Computed values

r2SCAN meta-GGA gives B at the Σ5 symmetric tilt grain boundary on the (210) plane with [001] tilt axis in fcc Cu (most compressed Cu substitutional site, solute coverage 1/0.86 nm⁻²) (remark: this method missed its lab check) a segregation energy from an interstitial site in bulk Cu (negative if bound) of -0.23 eV.
RPBE+D4 gives N at the coincidence interface of Cu(111) with two sheets of graphene (one solute atom per 0.66 nm², matched at 12:13 surface cells, rotated by 16.1°, graphene strained by -1.5% and -1.5%) (remark: not checked against measurements; an idealized interface, with no sites tried inside the graphene) a segregation energy from an interstitial site in bulk Cu (negative if bound) (most stable site) of -0.62 eV.
r2SCAN meta-GGA predicts that O at the Cu(111)/TaN(0001) coincidence interface with N-terminated WC-type TaN (substituting on the most compressed Cu site, one solute atom per 0.66 nm², matched at 4:3 surface cells, rotated by 30°, TaN strained by -0.6% and -0.6%) (remark: not checked against measurements; an idealized interface, with no sites tried inside the TaN) has a segregation energy from an interstitial site in bulk Cu (negative if bound) of 0.03 eV.
r2SCAN meta-GGA predicts that interfacial H in the Cu(111)/SiO2(0001) coincidence interface (crystalline SiO2, α-quartz structure, O-terminated) (solute replacing the most open Cu atom, one per 0.66 nm², 4:1 surface-cell coincidence, 0° rotation, strain on SiO2 2.8% and 2.8%) (remark: not checked against measurements; an idealized interface, with no sites tried inside the SiO2; the solute relaxes over 1 Å off that site) has a segregation energy from an interstitial site in bulk Cu (negative if bound) of -1.19 eV.
r2SCAN meta-GGA predicts that C solute at the Cu(111)∥bcc-Ta(110) CSL interface (A = 0.78 nm² per solute, coincidence lattice of 14:10 surface meshes, azimuthal rotation 10.2°, Ta strained by 3.1% and -2.7%) (remark: not checked against measurements; an idealized interface, with no sites tried inside the Ta) has a segregation energy from an interstitial site in bulk Cu (negative if bound) (most stable site) of -3.35 eV.
RPBE predicts that hydrogen at the coincidence-lattice interface between Cu(111) and the Al-terminated (0001) face of wurtzite-structure AlN (1 solute per 0.72 nm², 13:9 surface unit cell match, twist angle 13.9°, AlN strain -2.2% and -2.2%) (remark: not checked against measurements; an idealized interface, with no sites tried inside the AlN) has a segregation energy from an interstitial site in bulk Cu (negative if bound) (most stable site) of -0.29 eV.